Simulation summary

α-copper(I) tetrabromoaluminate, (101) surface plane, 15.0-Å-thick slab by PBEsol → specific surface energy 0.08 J/m²
GeNiV in P2₁/m, (100) surface plane, 10.9-Å-thick slab by r2SCAN+rVV10 → calculated E_gap 0.00 eV